Calculations on yttrium- and niobium-codoped HfO2, space group Pbcn (No. 60), cation-site fractions 12.5% Y and 12.5% Nb (relaxed lattice parameters and positions (zero stress), one Hf24Y4Nb4O64 SQS, no configurational averaging) with r2SCAN+rVV10 yield a cell volume per cation of 36.70 Å³.

Calculations on tin-doped tetragonal-phase HfO2 (P42/nmc), doping level 3.12% of cation sites (relaxed lattice parameters and positions (zero stress), one Hf31SnO64 SQS, no configurational averaging) with r2SCAN+rVV10 yield a cell volume per cation of 33.02 Å³.

With r2SCAN+rVV10, we obtain for wurtzite AlN with Zn on 16.7% of the cation sites and Si on 16.7% of the cation sites (stress-free, one quasi-random Al32Zn8Si8N48 cell, uniform polarization reversal through the layered hexagonal structure) a cell volume per cation at the saddle point of 19.60 Å³, a c/a (TS) of 1.283 and a theoretical energy band gap (at the transition state) of 2.65 eV.

With r2SCAN+rVV10, we obtain for AlN, layered hexagonal, buckling suppressed by constraint, cation-site dopants Zn (8.33%) and V (4.17%) (relaxed lattice parameters and positions (zero stress), one Al42Zn4V2N48 SQS, no configurational averaging) a cell volume per cation of 19.74 Å³ and a c/a ratio of 1.270.

Calculations on wurtzite Al0.75Sc0.25N with Mg on 6.25% of the cation sites and compensating vacancies on 2.08% of the N sites (0 GPa, one Al33Sc12Mg3N47 quasirandom supercell, lowest of the unconstrained ferroelectric switching paths found, 48 formula units) with r2SCAN+rVV10 yield a cell volume per cation at the saddle point of 22.92 Å³, a c/a (TS) of 1.511 and a theoretical energy band gap (at the transition state) of 1.38 eV.

With r2SCAN+rVV10, we obtain for Hf0.5Zr0.5O2, polar orthorhombic phase (Pca21) ((111) epitaxial film, biaxial strain of +1%, alloy modelled by one Hf16Zr16O64 SQS, spatially uniform switching where the spacer layers turn polar and the polar layers turn into spacers) (remark: another path to the same state is lower) a cell volume per cation at the saddle point of 35.56 Å³ and a theoretical energy band gap (at the transition state) of 5.08 eV.

Calculations on La/F co-substituted polar orthorhombic ZrO2, La at 12.5% of the cation sublattice and F at 6.25% of the anion sublattice (0 GPa, one Zr28La4O60F4 quasirandom supercell, lowest of the unconstrained ferroelectric switching paths found, 32 formula units) with r2SCAN+rVV10 yield a cell volume per cation at the saddle point of 35.79 Å³ and a theoretical energy band gap (at the transition state) of 4.43 eV.

Calculations on Sc-doped wurtzite AlN with Sc on 41.7% of cation sites, confined to alternate (0001) planes (relaxed lattice, Al28Sc20N48 simulation cell) with r2SCAN+rVV10 yield a cell volume per cation of 23.87 Å³, a c/a ratio of 1.554 and a mean wurtzite internal parameter u of 0.3902.

With r2SCAN+rVV10, we obtain for tetragonal (P42/nmc) ZrO2 doped with Ca on 3.12% of the cation sites, with compensating vacancies on 1.56% and uncompensated vacancies on 1.56% of the O sites (relaxed lattice parameters and positions (zero stress), one Zr31CaO62 SQS, no configurational averaging) a cell volume per cation of 33.56 Å³.

With r2SCAN+rVV10, we obtain for Gd-substituted GaN in the layered hexagonal phase, kept flat, with Gd at 4.17% cation-site occupancy (relaxed lattice parameters and positions (zero stress), one Ga46Gd2N48 SQS, no configurational averaging) a cell volume per cation of 22.70 Å³ and a c/a ratio of 1.415.

Calculations on Y-doped wurtzite Al0.75Sc0.25N with Y on 16.7% of cation sites ((0001) epitaxial film, +1% biaxial strain, alloy modeled by one Al28Sc12Y8N48 SQS) with r2SCAN+rVV10 yield a cell volume per cation of 24.76 Å³, a c/a ratio of 1.474, a mean wurtzite internal parameter u of 0.4064 and an in-plane film stress, averaged over the two in-plane directions (tensile > 0) of 2.3 GPa.

Calculations on polar orthorhombic (Pca21) ZrO2 with V on 12.5% of the cation sites and compensating vacancies on 3.12% of the cation sites (stress-free, one quasi-random Zr27V4O64 cell, uniform polarization reversal with oxygen crossing the cation planes, through Pbcm) with r2SCAN+rVV10 yield a cell volume per cation at the saddle point of 32.55 Å³ and a theoretical energy band gap (at the transition state) of 1.92 eV.

With r2SCAN+rVV10, we obtain for polar orthorhombic (Pca21) ZrO2 with Ga on 12.5% of the cation sites and compensating vacancies on 3.12% of the O sites (stress-free, one quasi-random Zr28Ga4O62 cell, lowest unconstrained path found for polarization reversal in 32 formula units) (remark: the polar phase is strongly distorted; the saddle is unconfirmed) a cell volume per cation at the saddle point of 33.24 Å³ and a theoretical energy band gap (at the transition state) of 4.07 eV.

With r2SCAN+rVV10, we obtain for Y-doped m-HfO2 (P21/c), 6.25 cat% Y, with 1.56% compensating O vacancies (epitaxially strained to the (001) plane of the polar phase at +2% biaxial strain, in its own lowest-energy orientation, single Hf30Y2O63 SQS) a cell volume per cation of 34.77 Å³ and an in-plane film stress, averaged over the two in-plane directions (tensile > 0) of -0.2 GPa.

With r2SCAN+rVV10, we obtain for Y-doped wurtzite AlN with Y on 16.7% of cation sites ((0001) film with εxx = εyy = -3% in the film plane, one Al40Y8N48 SQS supercell, all dipoles reversed together via the layered hexagonal structure) a cell volume per cation at the saddle point of 22.84 Å³, a c/a (TS) of 1.725 and a theoretical energy band gap (at the transition state) of 2.64 eV.

With r2SCAN+rVV10, we obtain for Gd-doped wurtzite AlN with Gd on 16.7% of cation sites ((0001) film, 0% biaxial strain, one Al40Gd8N48 SQS, lowest-barrier unconstrained switching path found, 48 f.u.) (remark: 4f levels left out) a cell volume per cation at the saddle point of 23.44 Å³, a c/a (TS) of 1.610 and a theoretical energy band gap (at the transition state) of 3.34 eV.